Computed values

We ran r2SCAN+rVV10 shifted to the HSE06 gap on orthorhombic OsOCl₂ [Immm] and found that its direct absorption at 589 nm is 99 per μm. When tetragonal BaMnGa₂Ge [P4/mmm] is calculated with r2SCAN + spin-orbit coupling, the orbital moments (spins along c, Mn) is 0.014 μB and the orbital moments (spins along a, Mn) is 0.020 μB. When the Mössbauer signal from 197Au nuclei in monoclinic Ag₃Au₂In [C2/c] is calculated with r²SCAN, the quadrupole splitting (Au) is -1.75 mm/s, the field gradient Vzz (Au) is -16.1 ×10²¹ V/m² and the field gradient's asymmetry (Au) is 0.35. We ran r2SCAN+U on tetragonal AlCrIrO₆ [P4₂nm] and found that its field gradient Vzz (Ir) is -32.7 ×10²¹ V/m², its field gradient's asymmetry (Ir) is 0.85, its quadrupole coupling size (Ir) is 646 MHz and its highest NQR line (Ir) is 360 MHz. We ran r²SCAN on the Mössbauer signal from 193Ir nuclei in orthorhombic Mn₂FeIrP₂ [Pmc2₁] and found that its quadrupole splitting (Ir) is -0.75 mm/s, its field gradient Vzz (Ir) is -4.87 ×10²¹ V/m² and its field gradient's asymmetry (Ir) is 0.02. We ran r2SCAN + spin-orbit coupling on tetragonal CrCo₂Ni₉ [P4/mmm] and found that its magnetic anisotropy constant is 0.60 MJ/m³, its magnetic anisotropy energy is 0.040 meV per magnetic atom, its magnetic anisotropy field is 1.3 T, its magnetic hardness parameter is 0.75 and its bound on the energy product is 265 kJ/m³. When monoclinic BiP₄O₁₂ [C2/c] is calculated with r²SCAN, the net moment is 0.0 μB/atom. When heterosite FePO₄ is calculated with r2SCAN + spin-orbit coupling, the magnetic anisotropy constant is 0.061 MJ/m³ and the magnetic anisotropy energy is 0.026 meV per magnetic atom. We ran r2SCAN+U on triclinic CoV₅O₁₂ [P1] and found that its rms displacement along one axis at 0 K (Co) is 0.044 Å, its rms displacement along one axis at 0 K (V) is 0.041 Å and its rms displacement along one axis at 0 K (O) is 0.065 Å. When NASICON-type CaZr₄(PO₄)₆ (temp. 300 K) is calculated with r²SCAN, the lattice thermal conductivity in 100 nm grains is 1.4 W/(m K) and the heat capacity weighted anharmonic linewidth percent of frequency is 3.2. When 6-MnP₄ is calculated with r2SCAN + spin-orbit coupling (remark: The undoped crystal's own electrons and holes change the coefficient by 10 μV/K or more up to 10¹⁸ per cm³ at 600 K and up to 10¹⁹ at 900 K, and the second set's often at heavier doping and lower temperature too. Those values hang on the gap, and on giving electrons and holes the same relaxation time. r2SCAN usually makes a gap too narrow), the undoped conductivity over relaxation time (third, 300 K) is 2e-06 ×10¹⁸ per Ω m s and the undoped conductivity over relaxation time (third, 600 K) is 0.0039 ×10¹⁸ per Ω m s. When triclinic SrLa₃Ti₄O₁₂ [P1] is calculated with r2SCAN+U, the net moment is 0.0 μB/atom. We ran r²SCAN on PrPtGa [Pnma] and found that its field gradient Vzz (Pt) is 27.1 ×10²¹ V/m² and its field gradient's asymmetry (Pt) is 0.18. When orthorhombic Gd₃UO₄Br₄ [Amm2] is calculated with HSE06, the theoretical layer band gap is 2.27 eV. When Co₄₅Fe₃₆Y₁₉ amorphous alloy is calculated with r²SCAN (remark: a learned potential made the glass; the density missed its lab check), the mean coordination by solid-angle shells is 12.125 and the mean bond length by solid-angle shells is 2.738 Å. We ran r²SCAN on trigonal Ti₃VAl₂C₂ [P3m1] and found that its energy above hull is 17 meV/atom. We ran r²SCAN on monoclinic Pd₃Cu₂Au₂ [C2/m] and found that its quadrupole coupling size (Au) is 32.5 MHz and its highest NQR line (Au) is 16.5 MHz. When monoclinic SnN₂S₂ [C2/m] is calculated with r2SCAN + spin-orbit coupling, the undoped conductivity over relaxation time (best conducting, 900 K) is 0.00025 ×10¹⁸ per Ω m s, the undoped conductivity over relaxation time (second, 900 K) is 0.00023 ×10¹⁸ per Ω m s and the undoped conductivity over relaxation time (third, 900 K) is 6.4e-07 ×10¹⁸ per Ω m s. When orthorhombic Y₄AuGaO [Cmcm] is calculated with r²SCAN, the field gradient Vzz (Au) is 51.7 ×10²¹ V/m², the field gradient's asymmetry (Au) is 0.04, the quadrupole coupling size (Au) is 684 MHz and the highest NQR line (Au) is 342 MHz. We ran r2SCAN + spin-orbit coupling on K2Au2SnS4 [P-1] and found that its undoped conductivity over relaxation time (best conducting, 900 K) is 2.8e-05 ×10¹⁸ per Ω m s, its undoped conductivity over relaxation time (second, 900 K) is 1.9e-05 ×10¹⁸ per Ω m s and its undoped conductivity over relaxation time (third, 900 K) is 1.7e-05 ×10¹⁸ per Ω m s. When tetragonal Sr₂FeNbO₆ [P4/mmm] is calculated with r2SCAN + spin-orbit coupling, the orbital moments (spins along c, Fe) is 0.013 μB and the orbital moments (spins along a, Fe) is 0.017 μB. We ran GW (G0W0@r2SCAN) on orthorhombic Ru₂Si₃ and found that its theoretical band gap is 0.9 eV. In the lab, it shows a band gap of 0.7 eV (low-temperature, thermal gap, approximate). When rhombohedral Ca₂Mn₂Ni₁₅ [R3̄m] is calculated with r2SCAN + spin-orbit coupling, the orbital moments (spins along c, Mn) is 0.015 μB and the orbital moments (spins along a, Mn) is 0.015 μB. When tetragonal Sc₄AuAl₃ [P4/mmm] is calculated with r²SCAN, the field gradient Vzz (Au) is -5.10 ×10²¹ V/m², the field gradient's asymmetry (Au) is 0.00, the quadrupole coupling size (Au) is 67.5 MHz and the highest NQR line (Au) is 33.7 MHz.